Simulation summary

At the SG4 level, a neutral Vac_Ge center in rhombohedral Cu₅Ge [R32, #155] (in the copper-rich limit, using a cell of 24 atoms) (remark: doubtful: it includes the strain energy of another functional's geometry) shows a formation energy of 1.60 eV.

At the r²SCAN+SOC level, a neutral Vac_Zn center in tetragonal AuRuZn₂ [P4/mmm, #123] (32-atom simulation cell) shows a density of states within about 0.4 eV of the Fermi level of 0.480 states/eV per atom.

At the r2SCAN level, rhombohedral AgFr₃K₂PSb [R3m, #160] shows an elastic Debye temperature of 116.7 K.

At the PET-OMat-S (machine-learned potential) level, Mn substituting for In in wurtzite InN [P63mc] (1 in 18) shows a substitution energy of 0.51 eV.

At the Hartree-Fock level, triclinic Ge₆Mg₅O₁₈Pb [P1, #1] (middle one of the dopant pairs) (remark: doubtful: it includes the strain energy of another functional's geometry) shows an interaction energy of the pair (negative for attraction) of -2.065 eV.

At the HSE12 level, the (100) surface of Ag4Cu [P4/nmm] (8.6 Å film) (remark: doubtful: it includes the strain energy of another functional's geometry) shows a surface energy of 1.00 J/m².

According to r²SCAN+SOC, a Se_S center in rhombohedral CS₃Te₃Y₈ [R3̄m, #166] (1 in every 6 substituted) has a density of states within about 0.4 eV of the Fermi level of 0.427 states/eV per atom.

At the PBEsol+DMFT level, tetragonal As₂Si₂TaV [P4mm, #99] shows a largest lasting moment of a d shell in the paramagnet of 0.109 μB and a largest instantaneous moment of a d shell of 1.793 μB.

According to PBEsol, monoclinic AuIn₈Pd₁₅ [Cm, #8] has a density of states within about 0.4 eV of the Fermi level of 0.374 states/eV per atom.

At the HLE17 level, Cd substituting for Cr in MnCrF5 [C2/c] (25% Cd) shows a net spin moment of the cell of 27.97 μB and a largest spin moment on one atom of 4.585 μB.

According to LDA, a neutral Vac_O center (site 2 of 2) in 6H-BaFeO₃ (30-atom simulation cell) has a density of states within about 0.4 eV of the Fermi level of 0.329 states/eV per atom, a spin polarisation near the Fermi level of -64.95 %, a net spin moment of the cell of 19.61 μB and a largest spin moment on one atom of 3.385 μB.

At the r2SCAN level, the (100) surface of Au2Ag8In [C2/m] (14.2 Å film) shows a mean distance to the nearest neighbour of 2.847 Å, a distance between the film's outermost nuclei of 13.31 Å and a shortest distance between two atoms of 2.761 Å.